When Ag2RhV2S6 (No. 2) is calculated with r²SCAN, the electron effective mass for density of states calculations is 6.4 m₀, the Nc at room temperature is 4.1e+20 cm⁻³, the energy separation to the next conduction band of the same spin is 0.04 eV, the hole mass is 7.1 m₀, the hole DOS effective mass is 8.6 m₀ and the Nv at room temperature is 6.3e+20 cm⁻³. We ran r²SCAN on PbCrIO6 (P312) and found that its electron effective mass for density of states calculations is 1.5 m₀, its Nc at room temperature is 4.6e+19 cm⁻³, its energy separation to the next conduction band of the same spin is 0.19 eV, its hole mass is 7.2 m₀, its hole DOS effective mass is 11 m₀ and its Nv at room temperature is 8.9e+20 cm⁻³. We ran r²SCAN on RuSeS (No. 198) and found that its electron effective mass for density of states calculations is 0.36 m₀, its Nc at room temperature is 5.4e+18 cm⁻³, its energy separation between the two lowest conduction bands is 1.55 eV, its hole mass is 1.9 m₀, its hole DOS effective mass is 6.1 m₀ and its Nv at room temperature is 3.8e+20 cm⁻³. We ran r²SCAN+rVV10 on Cs2NaInCl6 (No. 225) and found that its electron effective mass for density of states calculations is 0.47 m₀, its Nc at room temperature is 8e+18 cm⁻³, its energy separation between the two lowest conduction bands is 3.01 eV, its hole mass is 2.4 m₀, its hole DOS effective mass is 8.6 m₀ and its Nv at room temperature is 6.3e+20 cm⁻³. When K2LiAsS4 (No. 70) is calculated with r²SCAN+rVV10, the electron effective mass for density of states calculations is 2.6 m₀, the Nc at room temperature is 1e+20 cm⁻³, the energy separation between the two lowest conduction bands is 0.24 eV, the hole mass is 1.6 m₀, the hole DOS effective mass is 3.6 m₀ and the Nv at room temperature is 1.7e+20 cm⁻³. When C12H18Cl4N2OZn (No. 2) is calculated with r²SCAN+rVV10, the electron effective mass for density of states calculations is 7.4 m₀, the Nc at room temperature is 5e+20 cm⁻³, the energy separation between the two lowest conduction bands is 0.00 eV, the hole mass is 5.3 m₀, the hole DOS effective mass is 6.0 m₀ and the Nv at room temperature is 3.7e+20 cm⁻³. We ran r²SCAN on Ba2HfF8 (Pnma) and found that its electron effective mass for density of states calculations is 8.1 m₀, its Nc at room temperature is 5.8e+20 cm⁻³, its energy separation between the two lowest conduction bands is 0.00 eV, its hole mass is 40 m₀, its hole DOS effective mass is 28 m₀ and its Nv at room temperature is 3.6e+21 cm⁻³. We ran r²SCAN on Na2Tl3RhF9 (No. 164) and found that its electron effective mass for density of states calculations is 9.1 m₀, its Nc at room temperature is 6.9e+20 cm⁻³, its energy separation to the next conduction band of the same spin is 2.31 eV, its hole mass is 3.5 m₀, its hole DOS effective mass is 5.4 m₀ and its Nv at room temperature is 3.2e+20 cm⁻³. When CH7F5N6O2S (No. 2) is calculated with r²SCAN+rVV10, the electron effective mass for density of states calculations is 11 m₀, the Nc at room temperature is 9.1e+20 cm⁻³, the energy separation between the two lowest conduction bands is 0.04 eV, the hole DOS effective mass is 21 m₀, the Nv at room temperature is 2.4e+21 cm⁻³ and the energy separation between the two highest valence bands is 0.03 eV. We ran r²SCAN+rVV10 on C5H11O6P (No. 2) and found that its electron effective mass for density of states calculations is 1.5 m₀, its Nc at room temperature is 4.4e+19 cm⁻³, its energy separation between the two lowest conduction bands is 0.69 eV, its hole mass is 4.1 m₀, its hole DOS effective mass is 3.8 m₀ and its Nv at room temperature is 1.9e+20 cm⁻³. When ordered Ba0.5Sr0.5Hf0.5Zr0.5O3 (No. 4) is calculated with r²SCAN, the electron effective mass for density of states calculations is 0.89 m₀, the Nc at room temperature is 2.1e+19 cm⁻³, the energy separation between the two lowest conduction bands is 0.00 eV, the hole mass is 3.0 m₀, the hole DOS effective mass is 8.1 m₀ and the Nv at room temperature is 5.8e+20 cm⁻³. When ordered In0.25Ga0.25Al0.5Br2 (No. 164) is calculated with r²SCAN+rVV10, the electron effective mass for density of states calculations is 0.83 m₀, the Nc at room temperature is 1.9e+19 cm⁻³, the energy separation between the two lowest conduction bands is 0.75 eV, the hole mass is 4.4 m₀, the hole DOS effective mass is 6.1 m₀ and the Nv at room temperature is 3.8e+20 cm⁻³. When C5H3Cl2HgI2N (No. 15) is calculated with r²SCAN+rVV10, the electron effective mass for density of states calculations is 2.8 m₀, the Nc at room temperature is 1.2e+20 cm⁻³, the energy separation between the two lowest conduction bands is 0.00 eV, the hole mass is 1.2 m₀, the hole DOS effective mass is 3.7 m₀ and the Nv at room temperature is 1.7e+20 cm⁻³. When LiCeF4 (No. 88) is calculated with r²SCAN+U, the electron effective mass for density of states calculations is 39 m₀, the Nc at room temperature is 6.1e+21 cm⁻³, the energy separation to the next conduction band of the same spin is 0.00 eV, the opposite-spin CB edge relative to the overall CB minimum is 0.87 eV, the hole DOS effective mass is 27 m₀ and the Nv at room temperature is 3.6e+21 cm⁻³. We ran r²SCAN on Li3Y2MnS6 (No. 2) and found that its electron effective mass for density of states calculations is 1.6 m₀, its Nc at room temperature is 5.3e+19 cm⁻³, its energy separation to the next conduction band of the same spin is 1.96 eV, its opposite-spin CB edge relative to the overall CB minimum is 1.21 eV, its hole mass is 1.4 m₀ and its hole DOS effective mass is 1.9 m₀. We ran r²SCAN on Gd(TeO3)Br (No. 62) and found that its electron effective mass for density of states calculations is 9.1 m₀, its Nc at room temperature is 6.9e+20 cm⁻³, its energy separation to the next conduction band of the same spin is 0.00 eV, its hole mass is 6.6 m₀, its hole DOS effective mass is 16 m₀ and its Nv at room temperature is 1.6e+21 cm⁻³. When Sr3US7 (No. 44) is calculated with r²SCAN+rVV10, the electron effective mass for density of states calculations is 5.8 m₀, the Nc at room temperature is 3.5e+20 cm⁻³, the energy separation to the next conduction band of the same spin is 0.10 eV, the opposite-spin CB edge relative to the overall CB minimum is 0.06 eV, the hole mass is 3.2 m₀ and the hole DOS effective mass is 3.9 m₀. When ordered Ba0.75Sr0.25S (No. 123) is calculated with r²SCAN+rVV10, the electron effective mass for density of states calculations is 0.75 m₀, the Nc at room temperature is 1.6e+19 cm⁻³, the energy separation between the two lowest conduction bands is 0.00 eV, the hole mass is 0.92 m₀, the hole DOS effective mass is 2.8 m₀ and the Nv at room temperature is 1.2e+20 cm⁻³. When Na3NO4 (No. 61) is calculated with r²SCAN, the electron effective mass for density of states calculations is 0.53 m₀, the Nc at room temperature is 9.7e+18 cm⁻³, the energy separation between the two lowest conduction bands is 1.17 eV, the hole mass is 25 m₀, the hole DOS effective mass is 27 m₀ and the Nv at room temperature is 3.5e+21 cm⁻³. We ran r²SCAN+rVV10 on Rb5PtO2Se (No. 123) and found that its electron effective mass for density of states calculations is 14 m₀, its Nc at room temperature is 1.3e+21 cm⁻³, its energy separation to the next conduction band of the same spin is 0.30 eV, its hole mass is 6.3 m₀, its hole DOS effective mass is 7.2 m₀ and its Nv at room temperature is 4.8e+20 cm⁻³. When LaO(O2) (No. 63) is calculated with r²SCAN, the electron effective mass for density of states calculations is 5.8 m₀, the Nc at room temperature is 3.5e+20 cm⁻³, the energy separation to the next conduction band of the same spin is 0.15 eV, the hole mass is 4.5 m₀, the hole DOS effective mass is 6.3 m₀ and the Nv at room temperature is 3.9e+20 cm⁻³. When C14H14F2N2NiO10S2 (P-1) is calculated with r²SCAN+rVV10, the electron effective mass for density of states calculations is 3.6 m₀, the Nc at room temperature is 1.7e+20 cm⁻³, the energy separation to the next conduction band of the same spin is 0.16 eV, the opposite-spin CB edge relative to the overall CB minimum is 0.00 eV, the hole mass is 23 m₀ and the hole DOS effective mass is 7.9 m₀. When PuP4O12 (P-1) is calculated with r²SCAN, the electron effective mass for density of states calculations is 16 m₀, the Nc at room temperature is 1.6e+21 cm⁻³, the energy separation to the next conduction band of the same spin is 0.00 eV, the opposite-spin CB edge relative to the overall CB minimum is 0.93 eV, the hole mass is 10 m₀ and the hole DOS effective mass is 5.7 m₀. When Li3Mg(CO3)(PO4) (P21) is calculated with r²SCAN, the electron effective mass for density of states calculations is 1.5 m₀, the Nc at room temperature is 4.7e+19 cm⁻³, the energy separation between the two lowest conduction bands is 0.08 eV, the hole mass is 7.8 m₀, the hole DOS effective mass is 13 m₀ and the Nv at room temperature is 1.2e+21 cm⁻³.